Simulation summary

DFT-HSE06 gives a Si vacancy near the SiO$_{2}$/Si(001) interface (model 3) (0.6 Å from interface 2 into the Si, bonds to 2 O and 2 Si) (remark: one site in one model; one charge is only metastable; includes a wider rearrangement of the stack; not converged with the cell's size; this method missed its lab check) a thermodynamic transition level ε(+2/+1) relative to the Si valence band maximum of -1.09 eV, a depth of the (+2/+1) transition level below the Si conduction band edge of 2.21 eV, a thermodynamic transition level ε(+2/+1) relative to the valence band maximum of amorphous SiO$_{2}$ of 3.06 eV, an E$_{CBM}$(a-SiO$_{2}$) − ε(+2/+1) of 4.41 eV, a thermodynamic transition level ε(0/-1) relative to the Si valence band maximum of 1.83 eV and a depth of the (0/-1) transition level below the Si conduction band edge of -0.71 eV.